Simulation summary

## Tl3YAc2Se6 (space group C2/m)
r2SCAN+rVV10 results
thallium 6s occupation number per atom: 1.9
band center ε_6s − E$_{VBM}$ of occupied Tl states: -4.57 eV
thallium 6p occupation number per atom: 0.9
yttrium 4d occupation number per atom: 1.7
actinium 6d occupation number per atom: 1.8
actinium 5f occupation number per atom: 0.4

## Na$_2$LiSc$_3$Se$_6$ (space group C2/m, monoclinic)
DFT (r2SCAN) results
scandium 3d occupation number per atom: 1.6
selenium 4p occupation number per atom: 4.9
band center ε_4p − E$_{VBM}$ of occupied Se states: -2.13 eV